Calculated properties

fergusonite LuNbO4 (space group C2/c) by DFT-HSE06 => computed max. energy gap near E_F 5.148 eV, computed electronic gap between occupied and empty levels 5.148 eV
scandium(III) telluride (Sc₂Te₃) (space group #2), neutral point defect Va_Te (5-fold site), tellurium-rich, 30 atoms/cell by PET-OMat-S (machine-learned potential) => formation enthalpy 3.12 eV
VNbW₂O₁₀ (space group #99), neutral point defect Wᵢ, 28 atoms per supercell by DFT-HSE06 (remark: doubtful) => computed max. energy gap near E_F 0.755 eV
hexagonal tantalum diboride by DFT-PBEsol => density of states within about 0.2 eV of the Fermi energy 0.326 states/eV per atom, average Fermi velocity 8.900 10⁵ m/s
vanadium (V) (space group #229), point defect Mo_V, site fraction 1/32 by DFT-PBEsol => density of states within about 0.4 eV of the Fermi energy 1.545 states/eV per atom
Mg₂HgSe₃ (space group #9) by DFT-PBEsol => electron effective mass m* 0.13 m0
Pt₂Te₂Se₅S₃ (space group #1) by rVV10 => average volume per atom 24.1 Å³/atom
Zr₃Ti₂N₅ (space group #71), (010) slab, 6.7 Å thick film by DFT-PBEsol => specific surface energy 1.49 J m⁻²
MgB (space group #166), (112̄0) slab, 9.4 Å thick film by vdW-DF3-opt1 => WF 4.10 eV
Mg₂Tl (space group #189), (101̄0) slab, 14.1 Å thick film by DFT (LDA) => WF 4.01 eV
BaLaNO (space group Pca21), (100) surface, 11.1 Å film by DFT-HSE06 => E_vac − E_CBM 1.04 eV
HfTiS₂Se₂ (space group #6), freestanding sheet, thickness 1 layer by PET-OMAD-S (machine-learned potential) (remark: doubtful: it includes the strain energy of another functional's geometry) => formation energy per atom -1.32 eV atom⁻¹
Sb2Te5 (space group C2/m) by PBEsol+D3 => formation energy per atom 0.05 eV atom⁻¹
Pd2Au8Al (space group P-1) by DFT-r2SCAN => density of states within about 0.4 eV of the Fermi energy 0.340 states/eV per atom
Ta₂WCo₉ (space group #164), (0001) slab, 6.2 Å thick film by DFT-r2SCAN => density of states within about 0.2 eV of the Fermi energy 0.990 states/eV per atom, spin polarization near E_F -63.26 %, largest atomic spin magnetic moment 1.063 μB
ZrAgZnSn (space group #47), neutral point defect Va_Zr, vs. pure elements, 32 atoms/cell by DFT-PBEsol => formation enthalpy 2.37 eV
Pt₄ZnCd₂Al (space group #42) by DFT-HSE06 => average volume per atom 15.7 Å³/atom
MgHgPb₂S₂Se₂ (space group #10) by WC (remark: doubtful: it includes the strain energy of another functional's geometry) => formation energy per atom -0.59 eV atom⁻¹
Mg₃Cd₄S₆Se (space group #8), point defect Bi_S (site 2 of 6), site fraction 1/12 by BLYP => total magnetization of the cell 1.003 μB, largest atomic spin magnetic moment 0.462 μB
KNiRhCl₆ (space group #149) by DFT-r2SCAN => length of lattice vector a 6.140 angstrom, unit-cell edge length c 7.036 angstrom
HfPt₂Au (space group #123) by DFT-PBEsol => average volume per atom 16.8 Å³/atom
HfRe3S4Te4 (space group R3m), neutral Te-on-Re antisite, 24-atom cell, from the pure elements by optB86b-vdW (remark: doubtful: it includes the strain energy of another functional's geometry) => formation enthalpy 3.03 eV
Zr₃Nb₃C₂N₄ (space group #99), point defect Ta_Nb (site 1 of 3), site fraction 1/12 by DFT-PBEsol => substitution energy 0.09 eV
Th2S2SeH2 (space group R-3m), sheet, 3 layers by TASK => electron effective mass m* 0.83 m0
Mg2NbRh4In (space group P4/mmm), Al substituting for In, 1 in 4 by DFT-HSE06 => substitution energy -1.02 eV
alpha-tungstic oxide (space group #130), point defect Er_W, 12.5% Er doping by DFT-PBEsol => total magnetization of the cell 6 μB, largest atomic spin magnetic moment 3.123 μB
Mo₅RuIrAl (space group #25), neutral point defect Ir_Ru, 32 atoms per supercell by r2SCAN+SOC => density of states within about 0.4 eV of the Fermi energy 0.588 states/eV per atom
NiTi₂O₅ (space group #63), (001) slab, 4.9 Å thick film by LDA+U (remark: doubtful: it includes the strain energy of another functional's geometry) => specific surface energy 1.93 J m⁻²
PtPd₂In (space group #123) by TM => density of states within about 0.4 eV of the Fermi energy 0.776 states/eV per atom
Ba6Au3Cu9ZnAs11 (space group C222) by DFT-r2SCAN => density of states within about 0.4 eV of the Fermi energy 0.337 states/eV per atom
Mg2Ge2PSbAs2 (space group C2) by DFT-PBEsol => polycrystalline P-wave velocity 4.615 km/s, transverse acoustic velocity v_T in polycrystalline form 2.395 km/s, θ_D^el 271.6 K
LiSnS₂ (space group #166), (101̄0) slab, 6.5 Å thick film by DFT-PBEsol => specific surface energy 0.44 J m⁻²